Relaxed structures from a DFT study of randomly placed Ar atoms on Sc sites in Al3Sc (Pm-3m); 2.9 per 100 lattice sites, or 12% of the Sc sites

They can include metastable forms, forms that only their symmetry keeps from distorting, and reference structures, such as a clean host or a free molecule. Many lattices were held, and may come from another functional. Learned potentials proposed many of the starting structures, and made any amorphous part.

A periodic cell (156 Al, 6 Ar and 46 Sc atoms), relaxed in PBEsol with the lattice free:
208
Lattice="-0.0037 8.1913 -12.305 -0.0038 12.2874 8.2036 16.4137 -0.0057 0.0011" pbc="T T T"
Sc -0.003 8.203 -12.288
Sc 4.125 8.194 -12.29
Al 2.047 8.194 -10.266
Al 6.166 8.186 -10.259
Al 10.256 8.186 -10.258
Al 14.343 8.192 -10.265
Al 0 10.245 -10.257
Al 8.2 10.237 -10.251
Al 12.303 10.223 -10.267
Al 4.104 10.232 -10.246
Sc 4.102 8.198 -8.251
Al 2.054 6.145 -8.243
Al 6.157 6.142 -8.237
Al 10.25 6.144 -8.205
Al 14.358 6.136 -8.212
Sc 8.2 8.166 -8.221
Sc 12.303 8.164 -8.211
Sc 16.405 8.206 -8.236
Al 2.056 10.238 -8.212
Al 6.151 10.227 -8.204
Al 10.237 10.215 -8.204
Al 14.357 10.225 -8.205
Sc 0.008 12.266 -8.218
Sc 4.103 12.305 -8.217
Sc 8.183 12.272 -8.198
Ar 12.298 12.29 -8.193
Al 6.158 14.334 -8.194
Al 4.122 6.119 -6.267
Al 16.385 6.178 -6.186
Al 2.016 8.214 -6.197
Al 6.157 8.173 -6.163
Al 10.256 8.181 -6.166
Al 14.343 8.198 -6.166
Al 4.097 10.234 -6.176
Al 8.197 10.229 -6.157
Al 16.397 10.243 -6.17
Al 2.052 12.283 -6.154
Al 6.147 12.281 -6.154
Al -0.004 14.325 -6.172
Al 4.104 14.332 -6.153
Al 8.196 14.328 -6.162
Al 2.07 16.38 -6.167
Al 6.157 16.377 -6.152
Al 10.246 16.38 -6.156
Al 14.338 16.378 -6.162
Al 8.224 6.136 -6.146
Al 12.306 6.137 -6.148
Al 12.296 10.217 -6.145
Al 10.23 12.279 -6.139
Al 14.366 12.292 -6.139
Al 12.303 14.347 -6.132
Ar 0.02 4.111 -4.111
Ar 4.113 4.115 -4.103
Sc 8.255 4.057 -4.106
Sc 12.298 4.115 -4.079
Al 6.242 6.128 -4.104
Al 10.253 6.139 -4.1
Al 1.941 6.239 -4.094
Al 14.355 6.159 -4.099
Ar 4.079 8.142 -4.103
Sc 8.245 8.214 -4.103
Sc 12.284 8.172 -4.095
Sc 16.347 8.253 -4.102
Al 2.043 10.233 -4.105
Al 6.157 10.224 -4.104
Al 10.252 10.242 -4.102
Al 14.33 10.257 -4.101
Sc 0.012 12.278 -4.105
Sc 4.119 12.264 -4.107
Sc 8.178 12.289 -4.103
Sc 12.278 12.264 -4.101
Al 2.064 14.31 -4.111
Al 6.153 14.325 -4.111
Al 10.259 14.326 -4.103
Al 14.335 14.322 -4.104
Sc 4.121 16.376 -4.105
Sc 8.209 16.367 -4.103
Sc 12.281 16.417 -4.1
Ar 16.404 16.366 -4.112
Al 2.067 18.446 -4.107
Al 6.162 18.427 -4.109
Al 10.239 18.435 -4.106
Al 14.34 18.446 -4.11
Al 12.313 2.049 -2.056
Al 8.221 6.138 -2.055
Al 12.297 10.228 -2.056
Al 2.052 12.278 -2.06
Al 6.149 12.278 -2.054
Al 10.23 12.285 -2.062
Al 14.366 12.294 -2.063
Al 4.108 14.313 -2.071
Al 12.306 14.347 -2.07
Al 2.059 16.377 -2.058
Al 6.167 16.372 -2.07
Al 10.25 16.379 -2.054
Al 4.107 18.424 -2.069
Al 8.206 18.428 -2.067
Al 12.295 18.432 -2.066
Al 16.404 18.44 -2.056
Al 0.009 2.048 -2.047
Al 4.108 2.046 -2.039
Al 8.214 2.043 -2.048
Al 2.078 4.088 -1.953
Al 6.169 4.091 -2.037
Al 10.256 4.088 -2.038
Al 14.358 4.097 -2.031
Al 12.303 6.14 -2.04
Al 16.383 6.175 -2.007
Al 2.014 8.211 -2.004
Al 6.156 8.172 -2.041
Al 10.25 8.182 -2.036
Al 14.351 8.196 -2.032
Al 4.096 10.231 -2.036
Al 8.198 10.227 -2.044
Al 16.398 10.235 -2.03
Al -0.007 14.318 -2.04
Al 8.199 14.324 -2.048
Al 14.339 16.378 -2.044
Al 4.112 6.117 -1.935
Sc 4.15 16.351 -0.065
Sc 8.21 0.006 0.001
Al 2.057 2.047 0.023
Al 6.165 2.043 0.005
Al 10.258 2.046 -0.007
Al 14.357 2.053 -0.005
Sc 0.001 4.104 0.026
Sc 8.204 4.094 0.004
Sc 12.287 4.091 0.006
Al 2.053 6.147 0.043
Al 6.153 6.14 0.034
Al 10.256 6.14 0.002
Al 14.35 6.135 0.014
Sc 4.102 8.204 0.045
Sc 8.201 8.162 0.025
Sc 12.301 8.186 -0.011
Al 2.055 10.236 0.014
Al 6.153 10.227 0.006
Al 10.234 10.221 0.005
Al 14.362 10.226 0.012
Sc 0.017 12.255 0.004
Sc 4.099 12.288 -0.005
Sc 8.181 12.276 -0.001
Ar 12.304 12.299 0.001
Al 2.039 14.337 -0.028
Al 6.162 14.323 -0.01
Al 10.233 14.342 -0.002
Al 14.371 14.345 0.001
Sc -0.004 16.415 -0.023
Sc 8.2 16.402 -0.019
Sc 12.266 16.398 -0.006
Sc 4.131 4.068 0.077
Sc 16.402 8.186 0.062
Al 2.082 16.379 1.944
Al 10.237 4.093 2.046
Al 14.363 4.095 2.047
Al 8.198 10.24 2.049
Al 0.001 14.338 2.037
Al 4.105 14.328 2.041
Al 8.205 14.325 2.043
Al 6.166 16.376 2.036
Al 10.261 16.379 2.043
Al 14.344 16.382 2.033
Al 2.049 4.102 2.062
Al 6.17 4.091 2.062
Al -0.003 6.142 2.077
Al 4.103 6.149 2.067
Al 8.203 6.133 2.07
Al 12.301 6.153 2.053
Al 2.055 8.194 2.068
Al 6.159 8.186 2.058
Al 10.257 8.187 2.056
Al 14.337 8.184 2.067
Al 4.103 10.246 2.054
Al 12.303 10.225 2.058
Al 0.002 10.254 2.056
Al 2.059 12.283 2.062
Al 6.153 12.28 2.055
Al 10.237 12.28 2.064
Al 14.368 12.29 2.065
Al 12.314 14.345 2.071
Al 10.232 6.15 4.107
Al 2.045 6.152 4.109
Al 14.374 6.156 4.113
Sc 0.012 8.226 4.089
Sc 4.127 8.197 4.092
Sc 8.19 8.214 4.1
Sc 12.281 8.192 4.107
Al 2.057 10.238 4.107
Al 6.161 10.239 4.108
Al 10.25 10.236 4.11
Al 14.354 10.236 4.108
Sc 4.128 12.248 4.112
Sc -0.001 12.272 4.102
Sc 8.203 12.268 4.118
Sc 12.291 12.259 4.122
Al 2.067 14.273 4.112
Al 6.163 14.326 4.105
Al 10.267 14.317 4.105
Al 14.349 14.321 4.104
Al 4.111 10.234 6.165
Al 8.206 10.236 6.16
Al 12.299 10.231 6.156
Al -0.002 10.259 6.153
Al 2.054 12.28 6.16
Al 6.158 12.282 6.157
Al 10.248 12.287 6.154
Al 14.369 12.292 6.153
Sc 12.288 12.288 8.178

A periodic cell (156 Al, 6 Ar and 46 Sc atoms), relaxed in PBEsol with the lattice free:
208
Lattice="-12.2954 -8.1948 -4.1108 -8.1889 4.1024 12.298 -4.1073 12.2966 -8.2036" pbc="T T T"
Al -14.347 4.108 -10.27
Al -12.292 6.154 -10.254
Al -14.335 -2.016 -8.218
Al -14.329 2.043 -8.216
Ar -16.414 4.073 -8.192
Sc -12.268 4.088 -8.212
Al -14.299 6.156 -8.212
Al -10.254 6.155 -8.214
Sc -12.277 8.221 -8.22
Sc -8.212 8.192 -8.21
Al -6.168 10.245 -8.213
Al -12.283 -2.031 -6.167
Al -14.344 0.007 -6.179
Al -10.236 0.01 -6.165
Al -12.289 2.066 -6.169
Al -8.202 2.058 -6.155
Al -18.441 4.14 -6.168
Al -14.339 4.114 -6.15
Al -10.252 4.105 -6.16
Al -8.217 6.142 -6.166
Al -12.291 6.158 -6.166
Al -10.267 8.196 -6.169
Al -6.161 8.193 -6.16
Al -8.223 10.238 -6.173
Al -4.113 10.232 -6.175
Al -6.169 12.292 -6.171
Al -16.383 2.031 -6.127
Al -16.378 6.182 -6.085
Al -14.341 8.201 -6.148
Sc -12.275 0.026 -4.161
Sc -12.274 -4.07 -4.138
Al -14.336 -2.05 -4.125
Al -10.238 -2.044 -4.118
Sc -16.369 -0.023 -4.093
Sc -8.212 -0.015 -4.109
Al -18.414 2.026 -4.094
Al -6.172 2.038 -4.115
Al -14.339 2.052 -4.106
Al -10.242 2.051 -4.116
Sc -16.366 4.102 -4.081
Sc -12.284 4.102 -4.091
Sc -8.221 4.103 -4.115
Ar -4.107 4.108 -4.115
Al -10.263 6.148 -4.117
Al -18.416 6.172 -4.078
Al -14.341 6.161 -4.087
Al -6.18 6.168 -4.122
Sc -16.378 8.247 -4.06
Sc -12.282 8.207 -4.093
Sc -8.252 8.18 -4.133
Sc -4.114 8.211 -4.103
Al -10.262 10.248 -4.121
Al -6.192 10.217 -4.131
Al -14.345 10.25 -4.094
Sc -8.23 12.262 -4.132
Al -12.289 -6.147 -2.13
Al -14.359 -4.121 -2.101
Al -10.238 -4.099 -2.07
Al -16.394 -2.08 -2.111
Al -8.197 -2.053 -2.063
Al -12.274 -2.013 -2.098
Al -14.306 0.015 -2.085
Al -10.251 0.009 -2.066
Al -6.154 -0.006 -2.07
Al -16.375 2.047 -2.062
Al -12.283 2.042 -2.061
Al -4.113 2.03 -2.057
Al -8.204 2.055 -2.071
Al -10.252 4.103 -2.062
Al -6.174 4.097 -2.056
Al -8.211 6.144 -2.071
Al -12.301 6.156 -2.058
Al -4.101 6.166 -2.051
Al -10.265 8.192 -2.055
Al -6.151 8.197 -2.064
Al -8.224 10.224 -2.089
Al -10.263 12.297 -2.064
Al -18.424 4.089 -2.043
Al -14.337 4.1 -2.048
Al -2.045 4.104 -2.048
Al -20.493 6.148 -2.039
Al -16.38 6.15 -2.049
Al -18.436 8.211 -2.043
Al -14.334 8.203 -2.047
Al -16.388 10.259 -2.036
Al -12.301 10.254 -2.046
Sc -4.103 4.077 -0.053
Sc -8.218 8.2 -0.056
Al -14.42 -6.119 -0.021
Sc -16.416 -4.079 -0.04
Ar -12.316 -4.057 -0.017
Al -14.346 -2.05 -0.005
Al -6.155 -2.052 -0.015
Al -10.236 -2.036 -0.011
Ar -16.395 -0.026 -0.002
Sc -12.268 0.02 0.002
Sc -8.188 -0.001 -0.037
Sc -4.13 -0.015 -0.006
Al -14.325 2.047 -0.001
Al -2.048 2.042 -0.026
Al -18.449 2.055 -0.006
Al -10.24 2.053 -0.012
Al -6.163 2.054 -0.023
Sc -20.513 4.111 0.013
Sc -16.365 4.106 0.004
Sc -12.293 4.11 -0.024
Sc -8.225 4.106 -0.015
Al -18.443 6.14 0
Al -6.154 6.149 -0.021
Al -22.539 6.153 -0.006
Al -14.339 6.151 0.001
Al -10.257 6.151 -0.017
Sc -20.472 8.223 -0.004
Sc -16.394 8.194 -0.006
Sc -12.315 8.184 0.007
Al -14.351 10.248 -0.003
Al -10.264 10.237 -0.007
Al -18.433 10.258 0.001
Sc -12.317 12.28 0.016
Ar -8.175 12.29 -0.018
Al -10.259 14.347 0.003
Al -8.198 -2.052 2.035
Al -10.242 0.007 2.047
Al -6.167 -0.004 2.037
Al -20.488 2.049 2.041
Al -8.201 2.041 2.02
Al -4.123 2.043 2.036
Al -12.288 2.05 2.05
Al -22.552 4.112 2.046
Al -18.421 4.103 2.028
Al -14.342 4.103 2.041
Al -10.256 4.102 2.033
Al -6.141 4.082 1.999
Al -16.386 6.15 2.042
Al -20.484 6.162 2.038
Al -8.213 6.182 2.013
Al -18.438 8.202 2.033
Al -14.354 8.2 2.043
Al -10.241 8.205 2.041
Al -6.172 8.209 2.017
Al -16.397 10.254 2.037
Al -12.308 10.252 2.037
Al -14.361 12.3 2.044
Al -12.305 14.332 2.039
Al -14.359 -4.124 2.078
Al -16.385 -2.094 2.096
Al -12.281 -2.016 2.084
Al -18.467 0.015 2.077
Al -14.308 0.018 2.083
Al -16.38 2.062 2.066
Al -12.296 6.143 2.053
Al -8.197 10.235 2.053
Al -10.255 12.294 2.055
Sc -12.3 16.366 4.05
Al -18.444 -2.047 4.105
Al -14.336 -2.042 4.115
Sc -20.49 0.033 4.135
Sc -16.389 -0.005 4.113
Sc -12.279 0.011 4.148
Sc -8.209 -0.015 4.074
Al -6.145 2.046 4.094
Al -18.419 2.058 4.094
Al -14.345 2.05 4.102
Al -10.241 2.051 4.1
Sc -20.442 4.104 4.076
Sc -16.377 4.132 4.111
Sc -12.308 4.082 4.073
Ar -8.174 4.122 4.105
Al -18.434 6.152 4.083
Al -14.33 6.163 4.088
Al -10.256 6.167 4.1
Al -6.142 6.152 4.105
Sc -16.416 8.201 4.071
Sc -12.306 8.231 4.073
Sc -8.198 8.203 4.102
Al -14.356 10.248 4.082
Al -10.247 10.253 4.097
Sc -12.315 12.298 4.07
Sc -16.384 -4.103 4.166
Al -20.488 -2.04 6.14
Al -18.424 0.008 6.146
Al -10.222 0.005 6.149
Al -16.381 2.06 6.136
Al -12.288 2.07 6.145
Al -4.119 2.071 6.14
Al -14.332 4.107 6.148
Al -12.292 6.141 6.128
Al -14.365 8.207 6.12
Al -10.235 8.208 6.142
Al -12.306 10.275 6.128
Al -18.431 -4.094 6.153
Al -16.381 -2.04 6.159
Al -14.334 0.007 6.153
Al -8.194 2.04 6.163
Al -10.254 4.105 6.162
Al -6.121 4.083 6.192
Al -8.213 6.181 6.19
Al -18.441 -2.048 8.183
Sc -16.369 0.005 8.181
Sc -12.281 0.015 8.188
Al -14.34 2.055 8.19
Al -10.235 2.058 8.195
Sc -12.31 4.085 8.208
Sc -8.192 4.102 8.226
Al -10.239 6.138 8.196
Al -14.335 0.003 10.234
Al -12.293 2.044 10.244
Al -10.263 4.092 10.243

A periodic cell (156 Al, 6 Ar and 46 Sc atoms), relaxed in PBEsol with the lattice free:
208
Lattice="-4.0993 12.2975 -0.0062 0.0114 0.0121 -16.4045 -16.3959 -4.0987 0.0145" pbc="T T T"
Al -10.252 -2.04 -16.383
Sc -16.336 0.026 -16.387
Sc -12.324 0.014 -16.361
Ar -8.132 0.041 -16.381
Al -14.33 2.074 -16.39
Al -10.241 2.073 -16.394
Sc -16.376 4.115 -16.386
Sc -12.3 4.132 -16.394
Al -14.363 6.142 -16.388
Al -10.264 6.174 -16.38
Al -6.13 6.159 -16.398
Sc -16.403 8.186 -16.391
Sc -8.195 8.184 -16.38
Sc -4.043 8.196 -16.38
Al -10.298 10.131 -16.354
Al -6.12 10.225 -16.397
Sc -8.252 4.193 -16.347
Sc -12.354 8.133 -16.334
Al -2.039 0.003 -14.351
Al -4.083 10.247 -14.351
Al -16.376 -2.055 -14.347
Al -12.294 -2.046 -14.336
Al -14.333 0.006 -14.327
Al -10.253 0.009 -14.325
Al -4.093 2.019 -14.253
Al -16.384 2.054 -14.34
Al -12.294 2.064 -14.336
Al -8.228 2.096 -14.299
Al -18.435 4.097 -14.338
Al -14.339 4.096 -14.335
Al -10.266 4.114 -14.317
Al -6.176 4.133 -14.304
Al -2.042 4.088 -14.346
Al -12.305 6.142 -14.313
Al -16.392 6.152 -14.335
Al -8.21 6.167 -14.314
Al -4.087 6.154 -14.333
Al -18.434 8.203 -14.336
Al -14.361 8.202 -14.329
Al -10.259 8.183 -14.321
Al -6.127 8.201 -14.345
Al -12.305 10.249 -14.322
Al -8.192 10.248 -14.339
Al -6.133 -0.018 -14.208
Al -14.338 -2.046 -12.296
Al -10.252 -2.046 -12.282
Sc -16.367 0.001 -12.294
Sc -12.294 0.006 -12.289
Al -14.345 2.056 -12.297
Al -10.256 2.063 -12.283
Al -6.152 2.056 -12.265
Al -2.033 2.057 -12.293
Sc -16.392 4.116 -12.311
Sc -12.306 4.1 -12.282
Sc -4.113 4.116 -12.286
Al -2.035 6.144 -12.311
Al -18.431 6.151 -12.295
Al -14.352 6.151 -12.292
Al -10.26 6.154 -12.281
Al -6.136 6.163 -12.288
Sc -20.471 8.188 -12.302
Sc -16.393 8.205 -12.29
Sc -12.307 8.187 -12.271
Sc -8.195 8.189 -12.28
Sc -4.079 8.218 -12.285
Al -10.256 10.247 -12.266
Al -6.136 10.248 -12.305
Sc -8.227 0.012 -12.244
Sc -4.063 -0.019 -12.221
Sc -8.215 4.13 -12.247
Al -16.377 -2.059 -10.258
Al -14.327 0.002 -10.257
Al -2.01 0.002 -10.251
Al -16.388 2.071 -10.263
Al -2.044 4.106 -10.272
Al -16.392 6.151 -10.254
Al -4.09 6.162 -10.254
Al -14.355 8.208 -10.251
Al -6.135 8.209 -10.256
Al -8.193 10.24 -10.251
Al -4.082 10.258 -10.27
Al -12.289 -2.049 -10.238
Al -10.26 0.007 -10.237
Al -6.154 0.009 -10.238
Al -12.293 2.057 -10.236
Al -8.2 2.063 -10.234
Al -4.093 2.075 -10.245
Al -18.424 4.106 -10.246
Al -14.346 4.102 -10.241
Al -10.262 4.105 -10.243
Al -6.14 4.109 -10.249
Al -12.3 6.144 -10.247
Al -8.194 6.165 -10.242
Al -18.433 8.201 -10.248
Al -10.252 8.204 -10.242
Al -12.304 10.243 -10.244
Al -14.315 -2.063 -8.195
Al -10.251 -2.045 -8.192
Ar -16.371 0.013 -8.214
Sc -12.293 0.005 -8.213
Sc -8.201 0.001 -8.206
Sc -4.084 0.008 -8.247
Al -18.435 2.075 -8.199
Al -14.322 2.069 -8.193
Al -10.248 2.059 -8.19
Al -6.148 2.061 -8.207
Al -2.036 2.05 -8.221
Sc -16.389 4.118 -8.203
Sc -12.277 4.126 -8.192
Sc -8.197 4.116 -8.238
Sc -4.1 4.123 -8.208
Al -14.346 6.142 -8.197
Al -18.427 6.156 -8.202
Al -10.244 6.162 -8.204
Al -6.138 6.178 -8.212
Sc -20.473 8.185 -8.207
Sc -16.368 8.179 -8.198
Sc -12.326 8.181 -8.242
Sc -8.196 8.211 -8.222
Sc -4.076 8.23 -8.238
Al -10.256 10.247 -8.208
Al -6.134 10.25 -8.22
Al -6.124 0.022 -6.179
Al -2.004 0.016 -6.189
Al -12.289 2.051 -6.151
Al -8.194 2.076 -6.168
Al -4.074 2.077 -6.195
Al -18.425 4.109 -6.158
Al -14.35 4.1 -6.158
Al -10.251 4.108 -6.15
Al -6.148 4.13 -6.168
Al -2.025 4.117 -6.169
Al -12.303 6.155 -6.155
Al -8.198 6.163 -6.183
Al -4.083 6.177 -6.178
Al -18.429 8.199 -6.163
Al -10.283 8.199 -6.19
Al -6.118 8.216 -6.187
Al -12.314 10.223 -6.179
Al -8.168 10.268 -6.197
Al -4.074 10.252 -6.166
Al -16.363 -2.054 -6.149
Al -12.283 -2.041 -6.147
Al -14.319 0.003 -6.142
Al -10.257 0.008 -6.148
Al -16.383 2.072 -6.139
Al -16.389 6.148 -6.147
Al -14.345 8.203 -6.15
Sc -4.031 0.016 -4.201
Al -6.114 2.112 -4.163
Al -2.001 2.072 -4.152
Sc -8.215 4.148 -4.154
Al -10.249 -2.052 -4.08
Al -14.327 -2.049 -4.088
Sc -16.355 0.007 -4.101
Sc -12.307 0.005 -4.092
Ar -8.172 0.002 -4.069
Al -18.421 2.052 -4.097
Al -14.344 2.06 -4.088
Al -10.256 2.073 -4.093
Sc -16.392 4.116 -4.077
Sc -12.335 4.103 -4.1
Sc -4.059 4.139 -4.148
Al -18.432 6.15 -4.095
Al -14.357 6.147 -4.092
Al -10.275 6.158 -4.108
Al -6.121 6.167 -4.121
Sc -20.445 8.203 -4.101
Sc -16.404 8.183 -4.1
Sc -12.321 8.173 -4.11
Ar -8.203 8.212 -4.096
Sc -4.067 8.218 -4.133
Al -10.247 10.233 -4.119
Al -6.106 10.266 -4.137
Al -6.058 0.136 -2.176
Al -4.02 2.078 -2.18
Al -2.022 0.013 -2.081
Al -8.219 2.187 -2.058
Al -10.257 4.132 -2.06
Al -2.02 4.098 -2.065
Al -6.164 4.162 -2.098
Al -4.085 6.155 -2.071
Al -8.191 10.235 -2.07
Al -4.086 10.23 -2.062
Al -16.364 -2.053 -2.036
Al -12.307 -2.048 -2.032
Al -14.334 0.001 -2.044
Al -10.321 -0.006 -2.018
Al -16.38 2.052 -2.039
Al -12.308 2.055 -2.036
Al -18.442 4.093 -2.036
Al -14.351 4.091 -2.037
Al -16.4 6.142 -2.039
Al -12.32 6.149 -2.046
Al -8.204 6.167 -2.046
Al -18.434 8.193 -2.048
Al -14.362 8.177 -2.034
Al -10.299 8.173 -2.016
Al -6.104 8.183 -2.026
Al -12.331 10.151 -1.986
Al -14.341 -2.066 0.012
Ar -4.157 -0.032 -0.03
Al -18.423 2.036 0.011
Al -1.969 2.026 -0.013
Al -6.261 2.196 -0.021
Ar -4.119 4.057 -0.005
Al -18.439 6.13 0.009
Sc -20.46 8.155 0.003
